First-principles data

Calculations on SrCuAgSn2 (space group I-4m2) with DFT (r2SCAN) yield a partial DOS of Sr 4d states at EF per eV and Sr atom of 0.29, a partial DOS of Cu 3d states at EF per eV and Cu atom of 0.11, a partial DOS of Ag 4d states at EF per eV and Ag atom of 0.066, a partial DOS of Sn 5s states at EF per eV and Sn atom of 0.043 and a partial DOS of Sn 5p states at EF per eV and Sn atom of 0.44.
Calculations on GdHg (space group Pm-3m, no. 221) with DFT (r2SCAN) yield a partial DOS of Gd 5d states at EF per eV and Gd atom of 0.95, a partial DOS of Gd 4f states at EF per eV and Gd atom of 0.045 and a partial DOS of Hg 5d states at EF per eV and Hg atom of 0.023.
With DFT (r2SCAN), we obtain for Ca4Ag2N (space group I41/amd) a partial DOS of Ca 3d states at EF per eV and Ca atom of 0.48, a partial DOS of Ag 4d states at EF per eV and Ag atom of 0.028 and a partial DOS of N 2p states at EF per eV and N atom of 0.12.
Calculations on NiCu4Au2 (space group I4/mmm, no. 139) with DFT (r2SCAN) yield a partial DOS of Ni 3d states at EF per eV and Ni atom of 0.81, a partial DOS of Cu 3d states at EF per eV and Cu atom of 0.14 and a partial DOS of Au 5d states at EF per eV and Au atom of 0.090.
With DFT (r2SCAN), we obtain for Sc3SiN2 (space group P63/mmc, no. 194) a partial DOS of Sc 3d states at EF per eV and Sc atom of 0.27, a partial DOS of Si 3p states at EF per eV and Si atom of 0.17 and a partial DOS of N 2p states at EF per eV and N atom of 0.012.
With DFT (r2SCAN), we obtain for Y2Co5Ga2 (space group R-3m) a partial DOS of Y 4d states at EF per eV and Y atom of 0.39, a partial DOS of Co 3d states at EF per eV and Co atom of 0.71, a partial DOS of Ga 4s states at EF per eV and Ga atom of 0.032 and a partial DOS of Ga 4p states at EF per eV and Ga atom of 0.22.
Calculations on Ba2MgCu3Sn4 (space group P-4m2, no. 115) with DFT (r2SCAN) yield a partial DOS of Ba 5d states at EF per eV and Ba atom of 0.43, a partial DOS of Cu 3d states at EF per eV and Cu atom of 0.15, a partial DOS of Sn 5s states at EF per eV and Sn atom of 0.046 and a partial DOS of Sn 5p states at EF per eV and Sn atom of 0.63.
Calculations on Ti3IrS8 (space group R-3m, no. 166) with r2SCAN+rVV10 yield a partial DOS of Ti 3d states at EF per eV and Ti atom of 0.24, a partial DOS of Ir 5d states at EF per eV and Ir atom of 1.12 and a partial DOS of S 3p states at EF per eV and S atom of 0.46.
With DFT (r2SCAN), we obtain for Lu2ReC2 (space group Pnma, no. 62) a partial DOS of Lu 5d states at EF per eV and Lu atom of 0.38, a partial DOS of Lu 4f states at EF per eV and Lu atom of 0.005, a partial DOS of Re 5d states at EF per eV and Re atom of 0.37 and a partial DOS of C 2p states at EF per eV and C atom of 0.12.
Calculations on Sr4PdPt3 (space group Pmm2, no. 25) with DFT (r2SCAN) yield a partial DOS of Sr 4d states at EF per eV and Sr atom of 0.10, a partial DOS of Pd 4d states at EF per eV and Pd atom of 0.080 and a partial DOS of Pt 5d states at EF per eV and Pt atom of 0.10.
Calculations on HfPd2Zn2 (space group C2/c) with DFT (r2SCAN) yield a partial DOS of Hf 5d states at EF per eV and Hf atom of 0.72, a partial DOS of Pd 4d states at EF per eV and Pd atom of 0.18 and a partial DOS of Zn 3d states at EF per eV and Zn atom of 0.008.
With DFT (r2SCAN), we obtain for Au2ZrGa (space group Fm-3m, no. 225) a partial DOS of Au 5d states at EF per eV and Au atom of 0.063, a partial DOS of Zr 4d states at EF per eV and Zr atom of 0.58, a partial DOS of Ga 4s states at EF per eV and Ga atom of 0.060 and a partial DOS of Ga 4p states at EF per eV and Ga atom of 0.23.
Calculations on NiPt3 (space group Cmmm, no. 65) with DFT (r2SCAN) yield a partial DOS of Ni 3d states at EF per eV and Ni atom of 0.76 and a partial DOS of Pt 5d states at EF per eV and Pt atom of 0.82.
Calculations on LaNiIr2Al4 (space group R-3m, no. 166) with DFT (r2SCAN) yield a partial DOS of La 5d states at EF per eV and La atom of 0.76, a partial DOS of La 4f states at EF per eV and La atom of 0.10, a partial DOS of Ni 3d states at EF per eV and Ni atom of 0.30, a partial DOS of Ir 5d states at EF per eV and Ir atom of 0.35 and a partial DOS of Al 3p states at EF per eV and Al atom of 0.23.
With DFT (r2SCAN), we obtain for DyFe6Sn6 (space group Cmcm) a partial DOS of Dy 5d states at EF per eV and Dy atom of 0.52, a partial DOS of Fe 3d states at EF per eV and Fe atom of 0.47, a partial DOS of Sn 5s states at EF per eV and Sn atom of 0.033 and a partial DOS of Sn 5p states at EF per eV and Sn atom of 0.15.
With DFT (r2SCAN), we obtain for AgAu6In (space group Amm2, no. 38) a partial DOS of Ag 4d states at EF per eV and Ag atom of 0.053, a partial DOS of Au 5d states at EF per eV and Au atom of 0.088, a partial DOS of In 5s states at EF per eV and In atom of 0.12 and a partial DOS of In 5p states at EF per eV and In atom of 0.45.
With DFT (r2SCAN), we obtain for TiVMoRh (space group P4mm) a partial DOS of Ti 3d states at EF per eV and Ti atom of 0.29, a partial DOS of V 3d states at EF per eV and V atom of 0.50, a partial DOS of Mo 4d states at EF per eV and Mo atom of 0.20 and a partial DOS of Rh 4d states at EF per eV and Rh atom of 0.39.
With DFT (r2SCAN), we obtain for CaRu3B2 (space group P6/mmm) a partial DOS of Ca 3d states at EF per eV and Ca atom of 0.16, a partial DOS of Ru 4d states at EF per eV and Ru atom of 1.09 and a partial DOS of B 2p states at EF per eV and B atom of 0.17.
With DFT (r2SCAN), we obtain for La2IrPd3Si4 (space group P-4m2, no. 115) a partial DOS of La 5d states at EF per eV and La atom of 0.70, a partial DOS of La 4f states at EF per eV and La atom of 0.076, a partial DOS of Ir 5d states at EF per eV and Ir atom of 0.88, a partial DOS of Pd 4d states at EF per eV and Pd atom of 0.25 and a partial DOS of Si 3p states at EF per eV and Si atom of 0.36.
With DFT (r2SCAN), we obtain for Fe2SnSb2 (space group C2/c, no. 15) a partial DOS of Fe 3d states at EF per eV and Fe atom of 0.94, a partial DOS of Sn 5s states at EF per eV and Sn atom of 0.035, a partial DOS of Sn 5p states at EF per eV and Sn atom of 0.37, a partial DOS of Sb 5s states at EF per eV and Sb atom of 0.029 and a partial DOS of Sb 5p states at EF per eV and Sb atom of 0.28.
With DFT (r2SCAN), we obtain for LaCoSn2 (space group Pnma, no. 62) a partial DOS of La 5d states at EF per eV and La atom of 0.22, a partial DOS of La 4f states at EF per eV and La atom of 0.042, a partial DOS of Co 3d states at EF per eV and Co atom of 0.34, a partial DOS of Sn 5s states at EF per eV and Sn atom of 0.019 and a partial DOS of Sn 5p states at EF per eV and Sn atom of 0.12.
With DFT (r2SCAN), we obtain for Ca5PdAu4 (space group P4/mmm, no. 123) a partial DOS of Ca 3d states at EF per eV and Ca atom of 0.55, a partial DOS of Pd 4d states at EF per eV and Pd atom of 0.087 and a partial DOS of Au 5d states at EF per eV and Au atom of 0.043.
Calculations on Y6PtSe3S2 (space group C2/m, no. 12) with DFT (r2SCAN) yield a partial DOS of Y 4d states at EF per eV and Y atom of 0.69, a partial DOS of Pt 5d states at EF per eV and Pt atom of 0.11, a partial DOS of Se 4p states at EF per eV and Se atom of 0.093 and a partial DOS of S 3p states at EF per eV and S atom of 0.047.
Calculations on Sc2ZrZn3 (space group P-3m1, no. 164) with DFT (r2SCAN) yield a partial DOS of Sc 3d states at EF per eV and Sc atom of 1.02, a partial DOS of Zr 4d states at EF per eV and Zr atom of 1.11 and a partial DOS of Zn 3d states at EF per eV and Zn atom of 0.018.
Calculations on YMg7Zn5 (space group Imm2, no. 44) with DFT (r2SCAN) yield a partial DOS of Y 4d states at EF per eV and Y atom of 0.86 and a partial DOS of Zn 3d states at EF per eV and Zn atom of 0.005.
Calculations on BaAuAl2 (space group R-3m, no. 166) with DFT (r2SCAN) yield a partial DOS of Ba 5d states at EF per eV and Ba atom of 0.70, a partial DOS of Au 5d states at EF per eV and Au atom of 0.071 and a partial DOS of Al 3p states at EF per eV and Al atom of 0.35.
Calculations on Ta2V4W5 (space group P-1, no. 2) with DFT (r2SCAN) yield a partial DOS of Ta 5d states at EF per eV and Ta atom of 0.70, a partial DOS of V 3d states at EF per eV and V atom of 1.24 and a partial DOS of W 5d states at EF per eV and W atom of 0.42.
With r2SCAN+rVV10, we obtain for La2CuTe4 (space group P21/m, no. 11) a partial DOS of La 5d states at EF per eV and La atom of 0.11, a partial DOS of La 4f states at EF per eV and La atom of 0.039, a partial DOS of Cu 3d states at EF per eV and Cu atom of 0.044, a partial DOS of Te 5s states at EF per eV and Te atom of 0.004 and a partial DOS of Te 5p states at EF per eV and Te atom of 0.095.
With DFT (r2SCAN), we obtain for MgCoZn12 (space group C2/m, no. 12) a partial DOS of Co 3d states at EF per eV and Co atom of 0.75 and a partial DOS of Zn 3d states at EF per eV and Zn atom of 0.006.
Calculations on Rh4AgGa5 (space group P4/mmm, no. 123) with DFT (r2SCAN) yield a partial DOS of Rh 4d states at EF per eV and Rh atom of 0.45, a partial DOS of Ag 4d states at EF per eV and Ag atom of 0.051, a partial DOS of Ga 4s states at EF per eV and Ga atom of 0.085 and a partial DOS of Ga 4p states at EF per eV and Ga atom of 0.17.
With r2SCAN+rVV10, we obtain for In3GaBi (space group P21/m) a partial DOS of In 5s states at EF per eV and In atom of 0.11, a partial DOS of In 5p states at EF per eV and In atom of 0.22, a partial DOS of Ga 4s states at EF per eV and Ga atom of 0.072, a partial DOS of Ga 4p states at EF per eV and Ga atom of 0.24, a partial DOS of Bi 6s states at EF per eV and Bi atom of 0.042 and a partial DOS of Bi 6p states at EF per eV and Bi atom of 0.33.
Calculations on Zr5Sb3As (space group P63/mcm, no. 193) with DFT (r2SCAN) yield a partial DOS of Zr 4d states at EF per eV and Zr atom of 0.90, a partial DOS of Sb 5s states at EF per eV and Sb atom of 0.022, a partial DOS of Sb 5p states at EF per eV and Sb atom of 0.16, a partial DOS of As 4s states at EF per eV and As atom of 0.011 and a partial DOS of As 4p states at EF per eV and As atom of 0.30.